First-principles data

compound & space group & case & functional & result & expt. \\
\hline
PbTe$_2$ & Pnnm & - & DFT-PBEsol & a-axis length 6.136 Å; unit-cell parameter b 7.837 Å; c 4.726 Å; ρ$_{calc}$ 6.757 g cm⁻³; ⟨d$_{NN}$⟩ 2.905 Å; smallest interatomic separation 2.754 Å & - \\
Ni$_{15}$Sn$_4$Sb & P4/mmm & zinc replacing nickel (site 5 of 6), with 6.67% zinc & DFT-r2SCAN & a-axis length 3.691 Å; c 18.73 Å; doped-site bond distance d$_{avg}$, averaged over the 12 nearest neighbours 2.673 Å; volume change per atom 1.784 % & - \\
yttrium aluminum garnet (Y$_3$Al$_5$O$_{12}$) & - & - & DFT-HSE06 & a-axis length 11.99 Å & a = 12.005 Å (garnet, 273 K, regression of lattice parameter data, value at 0 C) \\
LaNb2Al4 & I4/mmm & V substituting for Nb, 1 in 8 & DFT-r2SCAN & a-axis length 7.029 Å; c 5.438 Å; doped-site bond distance d$_{avg}$, averaged over the 10 nearest neighbours 2.813 Å; volume change per atom -1.074 % & - \\